Simulation summary

Ba2AlNbO6 [Fm-3m], -2.4% uniaxial strain along [111] | HSE06+BSE | binding energy E_bind of the lowest momentum-direct exciton: 0.673 eV | refractive index n at 589 nm with electron-hole interaction: 2.261
Ag2TaNb5O16 [P1] | HSE06+BSE | binding energy E_bind of the lowest momentum-direct exciton: 0.461 eV | lowest bright exciton energy: 2.764 eV | refractive index n at 589 nm with electron-hole interaction: 2.506
Sc2B2O4SeS [Cm] | HSE06+BSE | binding energy E_bind of the lowest momentum-direct exciton: 0.585 eV | lowest bright exciton energy: 2.467 eV
Li3MoO3F3 [R3], biaxial ε∥ = -1%, (0001) plane | HSE06+BSE | binding energy E_bind of the lowest momentum-direct exciton: 2.954 eV | lowest bright exciton energy: 4.121 eV | refractive index n at 589 nm with electron-hole interaction: 1.806